[r2SCAN meta-GGA] MgZnO2 (space group P-4m2), at 3 GPa: cell volume per atom = 11.6 Å³/atom
[MS1] Na₂BiInTe₄ (space group P2/m): cell volume per atom = 31.5 Å³/atom
[DFT (PBEsol)] Cs2AlCl5 (space group I4mm): cell volume per atom = 33.2 Å³/atom
[r2SCAN+SOC] CoPtSi4 (space group R-3m): cell volume per atom = 14.1 Å³/atom
[BLYP] Mg₂PbGeP₄ (space group I4̄): cell volume per atom = 26.5 Å³/atom
[DFT-LDA] LiTlBr₂ (space group Cmcm): cell volume per atom = 26.9 Å³/atom
[r2SCAN meta-GGA] In₃AlP₄ (space group I4̄2m): cell volume per atom = 24.3 Å³/atom
[revTPSS] Cu₂ZnI₄ (space group P4̄2m): cell volume per atom = 30.5 Å³/atom